Calculated properties

r2SCAN+rVV10 gives atomic F adsorbed on bare monoclinic WO3(001) (coverage 0.92 per nm²) (remark: a self-trapped state could be lower; the gap nearly closes, so it's sensitive to the cell and method) a net Bader charge on the adsorbate of -0.66 e, a vacuum level shift on adsorption of 0.24 eV and a magnitude of the adsorbate's Hirshfeld spin moment of 0.00 μB.
r2SCAN+rVV10 gives the reaction O-H* + Ti(OiPr)4 → O-Ti(OiPr)3* + iPrOH (first ligand exchange) on a-HfO2 surface, OH coverage 6.7 nm⁻² (1.19 nm² supercell) (remark: one patch of a glass that a learned potential made) a length of the new Ti-O bond in the product of 2.07 Å.
RPBE gives v_C-mediated B_C diffusion in rock-salt TiC (path: the lowest for long-range travel) (remark: not checked against measurements) a migration barrier of 2.08 eV.
r2SCAN gives tetragonal LiPd2Tl in I4/mmm, no. 139 (r2SCAN-optimized geometry) a product ρλ of resistivity and mean free path (constant mean free path, along a) of 17.5 ×10⁻¹⁶ Ω m², a product ρλ of resistivity and mean free path (constant mean free path, along c) of 7.74 ×10⁻¹⁶ Ω m² and a product ρλ of resistivity and mean free path (constant mean free path, from the conductivity's mean over directions) of 12.3 ×10⁻¹⁶ Ω m².
RPBE//r2SCAN+rVV10 predicts that the reaction Mg (adatom) + Ga (top layer) → Mg (top layer) + Ga (adatom) (incorporation of an adatom) on clean GaN(10-10) (1.32 nm² cell) (remark: not checked against measurements) has an incorporation energy (negative if favourable) of -1.04 eV.
LAK ΔSCF on r2SCAN geometries gives the mean line of the regular N atoms inside the electrode in a stack of amorphous Al2O3 layer between (001)-oriented TiN electrodes with an additional 5.2 oxygen atoms per square nanometre (remark: one small model of the interface; the stack has a lower, rebuilt form) a core-level N 1s binding energy (from the Fermi level, calibrated to one measured line) of 397.24 eV.
PBEsol predicts that the band of the Si-O stretch of O bonded to Mo and Si (mixed with the Mo-O stretch of O bonded to Mo and Si; bend of OH bonded to Si; one mode per cell) at the reacting site after the step O-H* + MoO2Cl2 → O-MoO2Cl* + HCl on Si(100)-(2×1) surface made up of H–Si–Si–OH dimers with all OH groups on one side of the row (1.2 nm² surface cell) (remark: the product may have lower forms) has a mean length of the stretching bonds of 1.692 Å.
RPBE//rev-vdW-DF2 gives the reaction Mo((CH3)3CN)2(N(CH3)2)2* → Mo((CH3)3CN)2(N(CH3)2)* + N(CH3)2* on Mo(110) precovered with 3.4 N(CH3)2 per nm² (1.75 nm² cell) (remark: it binds differently on the clean surface) an energy of the transition state less that on the clean surface, both relative to the gas of 5.99 eV.
DLPNO-CCSD(T)/CBS//B3LYP-D4 plus ωB97M-V/SMD solvation gives the formation of SiF4 and SnH4 from HF and SiF3(SnH3) in aqueous solution (pure water as a continuum only, non-dissociated solutes at 1 mol/L) (remark: checked against only a few measurements; the continuum hydrates HF too weakly) a Gibbs energy of reaction at 25 °C of -111.3 kJ/mol.
RPBE//rev-vdW-DF2 gives PtCl(CO)(ads) → PtCl(ads) + CO(ads) on PtSi(011) with Si termination, axes b < a < c (remark: this method puts whole depositions too far uphill) a reaction energy (each species adsorbed separately) of 0.95 eV.
CCSD(T)//ωB97X-D3(BJ) predicts that the gas-phase ion-pair formation e⁻ + Me-amd → CH3NCNCH3⁺ + CH3⁻ + e⁻ (parent molecule: the neutral radical of the N,N'-dimethylacetamidinato ligand) (remark: not checked against measurements) has a thermochemical threshold energy at 0 K of 9.83 eV.
transition-state theory on ωB97M-V//r2SCAN+rVV10 gives the reaction O-H* + Hf(MeCp)2Me(OMe) → O-Hf(MeCp)2(OMe)* + CH4 (Hf(MeCp)2Me(OMe) = methoxo(methyl)bis(methylcyclopentadienyl)hafnium) at a full inhibitor layer of trimethoxy(propyl)silane (bound by Si(nPr)(OMe)3 + H* → SiC5H13O2* + CH4O; 2.8 per nm²), less one molecule per cell, on amorphous SiO2 with 4.1×10¹⁴ OH/cm² (lateral cell area 1.45 nm², under 10 Pa of gas) (remark: not checked against measurements; an unconfirmed saddle; one patch of a glass that a learned potential made; the slab has a lower form; with estimated vibrations) a log10 of the rate constant of the reaction from the adsorbed state in s⁻¹ (250 °C) of 1.5.
HSE06 on r2SCAN geometries predicts that P42/mnm SnO2 with [Zr_Sn] = 1.7×10²¹ cm⁻³ (6.25% of Sn sites) (periodic charge-neutral doping, pristine r2SCAN lattice constants, SOC not included) (remark: not checked against measurements) has a mean energy of the Zr d level in the conduction band (above the valence band edge) of 5.70 eV, a bottom of the Zr d level in the conduction band (above the valence band edge) of 5.67 eV, a top of the Zr d level in the conduction band (above the valence band edge) of 5.75 eV, a filling of the Zr d level in the conduction band of 0.0 % and a share on Zr of the Zr d level in the conduction band of 53 %.
r2SCAN gives a Ga atom (bonded to 4 O; 3.81 Å from the defect) at interstitial H (charge +1; as a hydroxyl; nearest metals Ga at 2.4 Å, Ga at 2.7 Å, Zn at 2.7 Å, Ga at 2.8 Å and Ga at 3.2 Å) in amorphous InGaZnO4 (remark: such values missed their lab check; a learned potential made the glass; includes a lasting rearrangement of the glass) a quadrupole coupling C_Q of ⁷¹Ga of 12.2 MHz and a field-gradient asymmetry η of 0.34.
r2SCAN+rVV10 gives wurtzite AlN co-doped with 12.5% Mg and 12.5% Zr on the cation sublattice, with the dopants forming complete columns along the c axis (Al36Mg6Zr6N48 cell at its equilibrium lattice parameters) a mean Born effective charge of Al (perpendicular to c) of 2.59 e, a mean Born effective charge of Al (along c) of 2.68 e, a mean Born effective charge of Zr (perpendicular to c) of 3.77 e, a mean Born effective charge of Zr (along c) of 4.31 e, a mean Born effective charge of Mg (perpendicular to c) of 1.86 e and a mean Born effective charge of Mg (along c) of 2.18 e.
ωB97X-D3(BJ) gives gaseous CFClBr2⁺ (doublet, rearranged, cation of: dibromochlorofluoromethane) a Hirshfeld spin population on the Cl atom of 0.00 and a Hirshfeld spin population on each Br atom of 0.49.